First-principles data

Formula	Symmetry	Case	Theory	Remark	Result
alpha-quartz SiO2	P3221	B on Si's site next to a vacancy of O, charge +1, C1 symmetry, local vibrational mode: the 2nd highest of 4	r2SCAN meta-GGA	its lab check passed, but had no case like this	isotope shift of the harmonic wavenumber (¹⁰B in place of ¹¹B at the defect's B) 36.6 cm-1
Mo monomer on bare TiN(100)	-	-	rev-vdW-DF2	the same calculation in r2SCAN+rVV10 missed its lab check on barriers; functionals disagree on its spin	hopping diffusion barrier in the easiest direction 0.349 eV
the gas-phase ion-pair formation e⁻ + HfCl3(NEt2) → HfCl2(NEt2)⁺ (rearranged) + Cl⁻ + e⁻	-	-	r²SCAN-D4//ωB97X-D3(BJ)	not checked against measurements	thermochemical threshold energy at 0 K 8.06 eV
CH3CH2CH(ads) → CH3CH2C(ads) + H(ads) on Al-terminated Al3Ti(110)	-	-	RPBE//rev-vdW-DF2	not checked against measurements	reaction energy (each species adsorbed separately) 0.34 eV
hydrogenated amorphous silicon carbonitride (SiCN:H) with 21% H (modelled as Si46N32C26H28)	-	reaction Si-H + H2O → Si-OH + H2 of one molecule with one Si-H bond, at one 1.46 Å bond picked as typical, with the attacked Si bonded to 1 H and 3 N, and the leaving H to 1 Si	r²SCAN on r²SCAN+rVV10 geometries	barely checked against measurements; the glass is a bond-switching model; other bonds change too; this glass's gap and easiest reactions may be those of defects; probably about 0.2 eV too low, to judge by coupled cluster on molecules	activation barrier (from the molecule's lowest state beside the bond) 2.06 eV
clean cobalt (0001) surface	-	reaction Hf(NMe2)4 → C8H23HfN4* + H* (by C-H scission; Hf(NMe2)4 = tetrakis(dimethylamido)hafnium) at a full inhibitor layer of aniline (bound by aniline → C6H6N* + ½ H2; 2.0 per nm²), supercell area of 1.47 nm²	rev-vdW-DF2//r²SCAN+rVV10	not checked against measurements; an unconfirmed saddle; the inhibitors move aside, over an unknown barrier	transition-state energy (relative to the separated reactants) -0.27 eV; activation barrier (from the adsorbed state) 0.70 eV
4H-SiC	P63mc, hexagonal	hydrogen at an interstitial site adjacent to germanium replacing silicon, 4H polytype, charge 0, spin 1/2, on the quasi-cubic site of Si, about Cs symmetry, nucleus: C with 4 Si at 1.89 to 1.91 Å and 1 H at 2.09 Å, 2.09 Å from the atom with the most spin	HSE06 hybrid DFT	this charge is never the stable one	isotropic ¹³C hyperfine coupling a 19.2 MHz; axial ¹³C hyperfine coupling b (A∥ = a + 2b) 4.72 MHz; net spin on the atom (in its Voronoi cell) 0.042 electrons; net s spin on the atom (in its PAW sphere) 0.003 electrons; net p spin on the atom (in its PAW sphere) 0.021 electrons
Si-terminated PtSi(011) with adsorbed cyclo[C(CH3)(SiH3)CHCHCHCH] (axes b < a < c)	-	-	rev-vdW-DF2	-	zero-point energy change on adsorption 0.02 eV; net Bader charge on the adsorbate -1.02 e; work function change on adsorption (one adsorbate per 1.58 nm²) -0.47 eV; highest harmonic wavenumber of the adsorbate 3107 cm-1
polar orthorhombic (Pca21) HfO2 with Mg on 3.12% of the cation sites and compensating vacancies on 1.56% of the O sites	-	(111) film, 0% biaxial strain, Hf31MgO63 SQS cell, homogeneous polarization switching via Pbcm with O crossing the cation planes	DFT-LDA	the same calculation in r2SCAN+rVV10 missed its lab check; real films switch at far lower fields	intrinsic coercive field from the path's steepest slope (forward) 19.5 MV/cm; intrinsic coercive field from the path's steepest slope (backward) 18.2 MV/cm
bare Ge(100), with buckled dimers (p(2×2))	-	AsH3 adsorbed, 1.28 nm² cell, gas at 10 Pa	transition-state theory on optB88-vdW//r²SCAN+rVV10	not checked against measurements	log10 of the equilibrium fractional coverage by the intact molecule, ignoring reactions (250 °C) -5.7
tetragonal tantalum boride Ta3B2	P4/mbm, tetragonal	-	RPBE	not checked against measurements	Fermi surface area summed over both spins 20.1 Å⁻²; mean Fermi velocity 6.50 ×10⁵ m/s; density of states at the Fermi level 0.267 states/(eV atom)
otherwise hydrogen-terminated Si(001) 2x1 surface	-	reaction NH3(g) → NH2* + H* (dissociative adsorption) at the two atoms of one dimer (bare Ge and bare Ge), surface supercell of 2.36 nm²	rev-vdW-DF2//r²SCAN+rVV10	not checked against measurements	adsorption energy before reaction (negative if bound) -1.02 eV; reaction energy (from the separated reactants to the product) -0.93 eV
interstitial oxygen in amorphous indium zinc oxide (In:Zn = 2:1)	-	site hosting a peroxide (O₂²⁻) unit at defect charge 0, one O lying 2.11 and 2.23 Å from two In, the other 1.97 Å from Zn and 2.20 Å from In, electron chemical potential at the CBM, ½O2 reference state	r2SCAN meta-GGA	a learned potential made the glass; not checked against measurements, and a related check on crystals missed; one site in one model	formation energy (charge 0) 0.59 eV; formation energy (charge -2) -0.03 eV
glassy phosphosilicate network of composition Si32P4O74 with 0.125 P atoms per Si	-	one CH4 molecule, bottleneck of one cell, d(center–nearest atom) = 2.08 Å in the unperturbed host, guest–host d_min = 2.08 Å for H···O	PBE0-D3(BJ) on r²SCAN+rVV10 geometries	not checked against measurements; the glass is a bond-switching model	barrier to permeation (highest point of the easiest path through the glass, relative to the free gas) 1.12 eV; barrier to diffusion (highest point of the easiest path through the glass, relative to the lowest site) 1.47 eV
Cu	Fm-3m	I trapped at a vacancy, vacancies in equilibrium, under 1 bar each of HI and H2, if no compound forms	PBEsol on rescaled r²SCAN geometries	not checked against measurements	log10 of the solubility in I atoms per host atom (100 °C) -40.5; log10 of the solubility in I atoms per host atom (400 °C) -24.7; log10 of the solubility in I atoms per host atom (800 °C) -17.3
a-HfO2 with Pt(111) top and bottom electrodes	-	model's 7 Hf atoms bonded to six O in the amorphous HfO2 in a stack	PBEsol on r²SCAN geometries	atoms' shifts narrowly missed their lab check; one small model of the interface; the stack has a lower, rebuilt form; the shift's zero is unsure by a few tenths of an eV; the frozen core made Hf's shifts 21% too large in test molecules	mean initial-state Hf 4f binding-energy shift (relative to the mean line 3 to 5.5 Å from the metal in the amorphous HfO2) -0.23 eV; lowest initial-state Hf 4f binding-energy shift (relative to the mean line 3 to 5.5 Å from the metal in the amorphous HfO2) -0.64 eV; highest initial-state Hf 4f binding-energy shift (relative to the mean line 3 to 5.5 Å from the metal in the amorphous HfO2) 0.15 eV
one adsorbed Re atom at an A-type step (square, {100}-like step face) on Re(0001)	-	-	transition-state theory on RPBE with r²SCAN+rVV10's prefactor	the same calculation in r2SCAN+rVV10 missed its lab check on barriers	rate per path of descending the step by a hop (25 °C) 1.6e-11 s⁻¹; rate per path of descending the step by a hop (100 °C) 7.9e-07 s⁻¹; rate per path of descending the step by a hop (250 °C) 0.18 s⁻¹; rate per path of descending the step by a hop (400 °C) 160 s⁻¹
Mn(SiCl3)(CO)5 as a crystalline solid	-	molecular solid crystallizing in P21/c, primitive cell containing 8 formula units	r²SCAN-D4//rev-vdW-DF2	the same calculation in rev-vdW-DF2 missed its lab check on differences between like compounds; melting and decomposition are ignored; this method overstates metal-organics' vapor pressures, on average over tenfold; a very soft mode may overstate the entropy and pressure	log10 of the vapor pressure in Pa (-25 °C) -1.0; log10 of the vapor pressure in Pa (25 °C) 1.9; log10 of the vapor pressure in Pa (75 °C) 3.9; sublimation temperature at a vapor pressure of 1 Torr 303 K
GaN(0001)–Al2O3 interface structure	-	O atom (bonded to 3 Al at 1.77 to 1.91 Å; 2.4 Å from the defect's centre; 2.8 Å into the amorphous Al2O3 from the interface at the Ga face (0001) of GaN) at an O vacancy (charge 0; 0.8 Å into the amorphous Al2O3 from the interface at the Ga face (0001) of GaN) in a stack	HSE06 hybrid DFT	one small model of the interface; the glass has partly ordered	intrinsic-atomic-orbital (IAO) charge of O (ground state) -0.90 e
addition reaction RuO4 + SiH4 → RuO2(SiH3O)(OH) in the gas phase	-	-	PW6B95-D3(BJ)//ωB97X-D3(BJ)	not checked against measurements	reaction enthalpy at 298 K -318.3 kJ/mol
Al-adsorbed IrAl(110) surface in the CsCl structure, 1 Al atom per cell	-	A = 101 Å² per surface cell	PBEsol + Boltzmann transport	the same calculation in r2SCAN missed its lab check on pure metals; a wider cell would probably scatter more	diffuseness 1 - p of electron scattering (share of drift momentum lost, 0 if specular) 0.302; added resistivity times thickness per surface of a thick film (averaged over current directions) 12.33 μΩ cm nm; added resistivity times thickness per surface of a thick film (current along [001]) 7.76 μΩ cm nm; added resistivity times thickness per surface of a thick film (current along [1-10]) 16.75 μΩ cm nm; diffuse-scattering cross-section per defect 7.0 Å²; rise in resistivity times thickness over the clean surface's, scaled to one defect per nm² 2.85 μΩ cm nm
the gas-phase dissociative electron attachment e⁻ + GeCl(NH2)3 → Ge(NH2)3 + Cl⁻	-	-	B2GP-PLYP-D3(BJ)//ωB97X-D3(BJ)	not checked against measurements	thermochemical threshold energy at 0 K 0.73 eV
organosilicate glass (SiCOH) with CH3/Si = 2/3 (Si27C18O45H54 model)	-	reaction Si-CH3 + NH3 → Si-NH2 + CH4 of one molecule with one Si-CH3 bond, site-averaged over 3 representative bonds	rev-vdW-DF2 on r²SCAN+rVV10 geometries	the same calculation in r2SCAN+rVV10 missed its lab check on reaction energies; the glass is a bond-switching model	reaction energy (from the free gas and the empty glass, with the by-product removed to the gas, negative if favourable) -0.67 eV
CHNH2(ads) → CHNH(ads) + H(ads) on Al-terminated RuAl(100)	-	-	harmonic transition-state theory on r²SCAN+rVV10//rev-vdW-DF2	the same calculation in rev-vdW-DF2 missed its lab check on barriers	log10 of the forward rate constant in s⁻¹ (200 °C) 3.0; log10 of the forward rate constant in s⁻¹ (300 °C) 4.8; log10 of the forward rate constant in s⁻¹ (400 °C) 6.1; log10 of the backward rate constant in s⁻¹ (300 °C, per site at unit coverages) 1.0